r2SCAN ΔSCF on r2SCAN+rVV10 geometries run on bare Si(100) p(2×2) surface with tilted dimers, W atom (in Cl3W; bonded to 3 Cl, and to 4 Si of the surface) of reacted WCl5 (split into Cl3W (on Si) and 2 × Cl (on Si)), surface coverage 0.85 nm⁻² (remark: not checked against measurements; other products may be lower; about the mean of a spin-split line; less sure for a transition metal in a compound) finished: W 4f7/2 initial-state shift vs. W bound to 6 F in WF₆(g) = -4.56 eV